Crystal, Case, Method, Remark, Result
CCHCC(C)O(ads) → CCHC(ads) + CCO(ads) on Ir(211), -, harmonic transition-state theory on RPBE//rev-vdW-DF2, -, "log10 kf(200 °C) in s⁻¹ 4.4; log10 kf(300 °C) in s⁻¹ 6.0; log10 kf(400 °C) in s⁻¹ 7.2; log₁₀(k_−1/s⁻¹), reverse step, per site with θ = 1 for each reacting adsorbate, T = 300 °C 2.8"
the reaction Ru(CH2CHCHCH2)(PhEt)* → Ru(cyclo[C(CHCH3)CHCHCHCHCH])(CH2CHCHCH2)* + H* on Ru(0001) precovered with 7.5 NH per nm², "1.59 nm² cell, PhEt: ethylbenzene", harmonic transition-state theory on rev-vdW-DF2, "this method missed its lab check on clean surfaces' barriers; may be too fast, as any rise to the separated fragments isn't counted", "log10 kf(200 °C) in s⁻¹ 7.2; log10 kf(300 °C) in s⁻¹ 8.2; log10 kf(400 °C) in s⁻¹ 8.9; log10 of the reactive sticking coefficient at 300 °C, neglecting site blocking by the layer -1.5"
reaction Mo(N(CH3)2)4* → Mo(N(CH3)2)3* + N(CH3)2* on Mo(110) precovered with 24.0 B per nm², surface cell area 1.75 nm², harmonic transition-state theory on optB88-vdW//rev-vdW-DF2, "the same calculation in rev-vdW-DF2 missed its lab check on clean surfaces' barriers; the saddle has no imaginary mode on a rigid slab; the surface itself rearranges; the search may have missed a lower arrangement of the layer; may be too fast, as any rise to the separated fragments isn't counted", log10 kf(200 °C) in s⁻¹ 13.0; log10 kf(300 °C) in s⁻¹ 13.1; log10 kf(400 °C) in s⁻¹ 13.1; common logarithm of the reaction probability per molecule striking the surface from the gas at 300 °C 0.0
CCHCO(ads) → CHC(ads) + CO(ads) on Rh(211), -, harmonic transition-state theory on r2SCAN+rVV10//rev-vdW-DF2, the same calculation in rev-vdW-DF2 missed its lab check on barriers; the slab's lower magnetic state isn't used, "log10 kf(200 °C) in s⁻¹ 9.3; log10 kf(300 °C) in s⁻¹ 10.0; log10 kf(400 °C) in s⁻¹ 10.5; log₁₀(k_−1/s⁻¹), reverse step, per site with θ = 1 for each reacting adsorbate, T = 300 °C -1.3"
CHOH_ads → HCO_ads + H_ads on silicon-terminated CoSi2(111), -, harmonic transition-state theory on RPBE//rev-vdW-DF2, -, "log10 kf(200 °C) in s⁻¹ 8.3; log10 kf(300 °C) in s⁻¹ 9.1; log10 kf(400 °C) in s⁻¹ 9.7; log₁₀(k_−1/s⁻¹), reverse step, per site with θ = 1 for each reacting adsorbate, T = 300 °C 4.8"
the reaction NH* → H* + N* on Ru/Si-terminated CsCl-type RuSi(110), -, harmonic transition-state theory on r2SCAN+rVV10//rev-vdW-DF2, the same calculation in rev-vdW-DF2 missed its lab check on barriers, "log10 kf(200 °C) in s⁻¹ -1.2; log10 kf(300 °C) in s⁻¹ 1.4; log10 kf(400 °C) in s⁻¹ 3.2; log₁₀(k_−1/s⁻¹), reverse step, per site with θ = 1 for each reacting adsorbate, T = 300 °C 5.8"
reaction NiCl* + H* → Ni* + HCl* on Ni/Si-terminated NiSi(111), -, harmonic transition-state theory on optB88-vdW//rev-vdW-DF2, the same calculation in rev-vdW-DF2 missed its lab check on barriers, "log10 of the forward rate coefficient in s⁻¹ per surface site at 200 °C, for unit coverages of the reactants -9.1; log10 of the forward rate coefficient in s⁻¹ per surface site at 300 °C, for unit coverages of the reactants -5.1; log10 of the forward rate coefficient in s⁻¹ per surface site at 400 °C, for unit coverages of the reactants -2.3; log₁₀(k_−1/s⁻¹), reverse step, per site with θ = 1 for each reacting adsorbate, T = 300 °C 8.7"
CNH2_ads → CNH_ads + H_ads on silicon-terminated NbSi2(10-12), -, harmonic transition-state theory on rev-vdW-DF2, this method missed its lab check on barriers; the surface itself rearranges, "log10 kf(200 °C) in s⁻¹ 4.6; log10 kf(300 °C) in s⁻¹ 6.1; log10 kf(400 °C) in s⁻¹ 7.2; log₁₀(k_−1/s⁻¹), reverse step, per site with θ = 1 for each reacting adsorbate, T = 300 °C 1.4"